DFT results

With DFT-PBEsol, we obtain for Al2YLuO6 in No. 121 (at the lattice parameters of LaYAl2O6) a mean distance to the nearest neighbour of 1.989 Å and a mean distance from the Lu site to its 12 nearest neighbours of 2.654 Å.